Compound	Space group	Case	Method	Mean linear thermal expansion coefficient from 300 to 1000 K by molecular dynamics with a universal interatomic potential [×10⁻⁶ K⁻¹]
Au$_3$GaAl$_8$	Pm$\bar{3}$m, no. 221	temperature: 1000	PET-MAD, by classical dynamics	14.0
NiCu$_2$Al$_3$	P$\bar{3}$m1, no. 164	temperature: 1000	PET-MAD, by classical dynamics	19.4
Sc6Ni15Si7	R3m	temperature: 1000	PET-OMat, by classical dynamics	14.0